Computed values

Within PBEsol+DMFT, AuNi3 (space group Pm-3m) is found to have a largest lasting moment of a d shell in the paramagnet of 0.398 μB, a largest instantaneous moment of a d shell of 1.027 μB and a mass enhancement of the quasiparticles of 2.704.

TaMoInC (space group P-3m1) was studied in PBEsol+DMFT, where its largest lasting moment of a d shell in the paramagnet equals 0.096 μB, its largest instantaneous moment of a d shell equals 1.753 μB and its mass enhancement of the quasiparticles equals 1.053.

Within PBEsol+DMFT, AgNiTe2 (space group No. 166) is found to have a largest lasting moment of a d shell in the paramagnet of 0.145 μB, a largest instantaneous moment of a d shell of 1.015 μB and a mass enhancement of the quasiparticles of 1.242.

Within PBEsol+DMFT, CoB (space group No. 62) is found to have a largest lasting moment of a d shell in the paramagnet of 0.057 μB, a largest instantaneous moment of a d shell of 1.404 μB and a mass enhancement of the quasiparticles of 1.285.